DFT results

Crystal & Symmetry & System & Theory & CBM effective mass [m0] \\
\hline
HfSnS4 & P-3m1 & at 2 GPa & LDA+SOC & 0.41 \\
ordered Ga$_{0.75}$Al$_{0.25}$As$_{0.5}$P$_{0.5}$ & No. 8 & - & DFT (PBEsol) & 0.10 \\